DFT results

compound & symmetry & case & functional & remark & result \\
\hline
the reaction Ni(CH2CHCH2)(Cp)* → Ni(CH2CHCH2)* + (Cp)* on Al/Ni-terminated NiAl(110) precovered with 2.1 CH3CH(CH2)CH3 per nm² & - & 0.94 nm² cell & rev-vdW-DF2 & this method missed its lab check on clean surfaces' barriers; DFT didn't follow the whole path; the clean surface's value is doubtful; it binds differently on the clean surface & ETS(covered) − ETS(clean), both relative to the gas phase -0.53 eV \\
aqueous reaction of H3PO4 with SiF3–N(SiH3)2 (a molecular model of silicon nitride) to cleave the Si–N linkage & - & 4 further explicit waters, etchant at 1 mol/L, associative path & ωB97M-V/C-PCM//B3LYP-D4 & this method missed its lab check & Gibbs free energy of the product complex relative to the separated reactants at 25 °C -6.0 kJ mol⁻¹ \\
adsorbate-free AlN(10-10) & - & ordered monolayer of the amine C10H6F17N (R-NH2 → RNH2*, R = 1H,1H,2H,2H-perfluorodecyl), 3.24 molecules per nm², 1 per cell & rev-vdW-DF2 & this kind of calculation missed its lab check; such changes were mostly too negative; protons moved, so the layer isn't quite the equation's product & ΔWF upon coating (vacuum-level offset, band bending not included) 0.21 eV \\
layered hexagonal AlN alloyed with Be and Zr (4.17% and 4.17% of the cation sublattice, respectively), flat layers imposed & - & stress-free, one quasi-random Al44Be2Zr2N48 cell & HSE06 on r²SCAN+rVV10 geometries & not checked against measurements & energy relative to the wurtzite phase 198.1 meV per formula unit \\
one O2 molecule on free-standing monolayer 1H-MoS2 with one Mo vacancy & - & - & HSE06-D3(BJ) on r²SCAN+rVV10 geometries & r2SCAN+rVV10 missed its lab check on the few such cases measured; one such state, which may not be the lowest & energy of the dissociatively chemisorbed state relative to the isolated molecule and sheet -1.34 eV \\
monoclinic HfO2 & P21/c & Si on Hf's site next to Ta on Hf's site, charge 0, spin 1/2, about C1 symmetry, nucleus: O with 1 Ta at 2.04 Å and 2 Hf at 2.10 to 2.14 Å, 2.77 Å from the atom with the most spin & r²SCAN on HSE06 geometries & in a test radical the isotropic part was over 25% off the all-electron value & ¹⁷O Fermi contact term -44.1 MHz; ¹⁷O anisotropic hfi parameter (A∥ − a)/2 -3.38 MHz \\
the reaction P(CH3)2* → PCH3* + CH3* on Al/Cu-terminated θ-CuAl2(101) & - & - & harmonic transition-state theory on RPBE//rev-vdW-DF2 & the surface itself rearranges & log10 kf(200 °C) in s⁻¹ -4.4; log10 kf(300 °C) in s⁻¹ -1.4; log10 kf(400 °C) in s⁻¹ 0.7; log10 of the reverse rate constant in s⁻¹ at 300 °C, per site at unit coverages -2.3 \\
ScAl7N8 & Cm & Pb on Al's site, an ordered alloy, on the 2a site with 4 N neighbours at a mean 1.91 Å & HSE06 & a charge may not be stable; this method missed its lab check on levels & zero-phonon line for hole capture in charge state 0 3.15 eV; dFC (hole capture, initial charge state 0) 0.90 eV; ⟨ħω⟩ (h⁺ capture, initial q = 0) 65 meV; lower bound on the Huang–Rhys factor S for hole capture in charge state 0 13.9; classical activation energy for non-radiative capture of a hole by the defect with charge 0 1.40 eV; photoluminescence peak energy for radiative recombination of a valence-band hole with the defect in charge state 0 2.25 eV \\
zinc-blende GaAs & - & vacancy–Sn defect pair (V_{Ga}–Sn_{Ga}), charge 0, spin 1, about Cs symmetry, nucleus: As with 4 Ga at 2.45 to 2.47 Å, 7.87 Å from the atom with the most spin, mean of 2 alike & r²SCAN on HSE06 geometries & probably depends on the cell's size; the isotropic part lacks core polarization; in a test radical the isotropic part was over 25% off the all-electron value & A_iso(⁷⁵As) 7.59 MHz; axial hyperfine interaction parameter b for ⁷⁵As (where A∥ = a + 2b) 8.25 MHz \\
cubic Ni & Fm-3m & B interstitial migration, ferromagnetic, at the highest saddle for diffusion in three dimensions, B next to 6 Ni & RPBE & - & q_Bader(B) 0.11 e; V_Bader(B) 6.4 Å³; B magnetic moment 0.03 Bohr magnetons; defect-induced change in the total magnetic moment -2.6 Bohr magnetons \\
vitreous Y2O3 & - & one He atom, at one cell's lowest site, centred 2.25 Å from the nearest atom of the undisturbed glass, closest contact He to Y 2.32 Å & rev-vdW-DF2 on r²SCAN+rVV10 geometries & not checked against measurements; a learned potential made the glass & solution energy (relative to the free gas, negative if bound) 0.45 eV \\
gaseous CH3SH & - & - & ωB97X-D3(BJ) & - & total dipole moment 1.59 D \\
hydroxylated anatase TiO2(001) slab with 4.7 terminally bound OH per nm² of surface & - & N atom (in C11H24N3Zr; bonded to 2 C and Zr; N-C 1.44 to 1.45 Å, N-Zr 2.02 Å) of reacted ZrCp(NMe2)3 (turned into C11H24N3Zr (with H from the slab, on O)), coverage 0.78 per nm² & PBEsol ΔSCF on r²SCAN+rVV10 geometries & not checked against measurements; the real surface's full reconstruction is left out; other products may be lower & N 1s core-level shift (CLS) vs. gas-phase CpZr(NMe2)3 N bonded to 2 C and Zr, mean of 3 alike atoms 0.07 eV \\
clean (2 × 1) Si(001) surface & - & band of the Si-N stretch of NH2 bonded to Si (one mode per cell) at the reacting site after the step NH3(g) → NH2* + H* (at the two atoms of one dimer (bare Si and bare Si)), 2.4 nm² cell & PBEsol & not checked against measurements; the product may have lower forms & infrared intensity per cell for polarization perpendicular to the surface 12 km/mol \\
bulk α (corundum, R-3c) Ga2O3 & - & - & r²SCAN+rVV10 & not checked against measurements & volume per cation 24.15 Å³; energy with respect to the bulk β phase (space group C2/m) -1.3 meV per cation \\
SH/H-terminated Ge(100)-(2×1) (one of each per dimer, all SH on one side of the row) & - & etch step (*Ge)2(*GeH)Ge(SH) + HF(g) → (*Ge)2(*GeH)GeF + H2S(g) (HF replacing SH), at the Ge that starts bonded to S at 2.27, Ge at 2.45, Ge at 2.46 and Ge at 2.51 Å, whose 2.27 Å bond breaks, 1.28 nm² cell & r²SCAN+rVV10 & - & Δμ⊥ per cell (initial surface → TS, outward positive) 0.21 e Å; Hirshfeld atomic charge q(Ge) of the reacting atom at the TS 0.14 e; Hirshfeld atomic charge q(S) of the reacting atom at the TS 0.06 e; Hirshfeld atomic charge q(F) of the reacting atom at the TS -0.27 e; Hirshfeld atomic charge q(H) of the reacting atom at the TS 0.06 e; dipole moment change Δμz per cell (z pointing out of the surface, after minus before the step, any volatile product removed) -0.04 e Å \\